Simulation summary

BiScO3 in C2/c by r2SCAN => calculated bandgap energy 3.21 eV
Zn4SeS3 in I-42m by HSE06 => calculated bandgap energy 3.14 eV
HgAlI₄ in #2 by r²SCAN+rVV10 => calculated bandgap energy 2.20 eV
Na2Mg(CO3)2 in R-3 by HSE06 => calculated bandgap energy 6.58 eV
Cd3ZnSe4 in P-43m by HSE06 => calculated bandgap energy 1.66 eV
ScGeO in #129 by r²SCAN+rVV10 => calculated bandgap energy 0.00 eV
Au₃InBi₂ in #63 by HSE06 with spin-orbit coupling => calculated bandgap energy 0.00 eV
Cu₁₆FeMo₇O₃₂ in #1 by HSE06 => calculated bandgap energy 0.71 eV
Mg7CdAl8O8N8 in P1 by HSE06 => calculated bandgap energy 3.85 eV
AgGaTe2 in I-42d by r²SCANh => calculated bandgap energy 1.29 eV; vs expt.: band gap = 1.32 eV (chalcopyrite, 298 K, direct)
Rb₂CaBr₄ in #139 by HSE06 => calculated bandgap energy 5.33 eV
BeTi₈Sn₇F₄₈ in #225 by PBE0 => calculated bandgap energy 4.52 eV
Er₃Cu₃Sb₄ in #220 by r²SCANh (remark: 4f levels left out) => calculated bandgap energy 0.78 eV
BaSm2Mo4O16 in C2/c by HSE06 (remark: 4f levels left out) => calculated bandgap energy 4.81 eV
Mo₃Ru in #223 by r2SCAN => calculated bandgap energy 0.00 eV; vs expt.: band gap = 0 eV (A15, a metal, no gap)
Ac₃Al₅O₁₂ in #230 by HSE06 => calculated bandgap energy 5.00 eV